Calculated properties

SrO2 (Pnma) (-0.8% biaxial strain in the (001) plane) was studied in HSE06 hybrid DFT, where its calculated bandgap equals 4.35 eV.